Formula & Symmetry & System & Functional & EA [eV] \\
\hline
CuPt-ordered In$_{0.5}$Ga$_{0.5}$As & R3m & (11-20) surface, 8.4 Å thick layer & GGA-PBEsol & 4.08 \\